Formula & Space group & System & Method & Remark & Principal titanium-47 hyperfine parameter closest to zero [MHz] & Principal titanium-47 hyperfine parameter of intermediate magnitude [MHz] & Principal value of A(⁴⁷Ti) with the largest magnitude [MHz] & Core-polarization contribution to the ⁴⁷Ti isotropic hyperfine coupling [MHz] \\
\hline
rutile TiO$_{2}$ & P4$_{2}$/mnm, #136 & magnesium-hydrogen pair (Mg$_\text{Ti}$–H$_\text{i}$), charge 0, spin 1/2, about C1 symmetry, nucleus: Ti with 6 O at 1.84 to 2.09 Å, 2.09 Å from the atom with the most spin & HSE & this charge is never the stable one & 3.15 & 3.52 & 3.82 & -0.95 \\
tetragonal SrTiO$_{3}$ & I4/mcm, #140 & cobalt substituting for titanium (Co$_\text{Ti}$), charge -2, spin 3/2, about Ci symmetry, nucleus: Ti with 6 O at 1.81 to 2.05 Å, 3.86 Å from the atom with the most spin, mean of 4 alike & HSE & hardly checked against measurements for such a metal; some of the distortion may be the host's own & -0.91 & -0.98 & -1.56 & 0.21 \\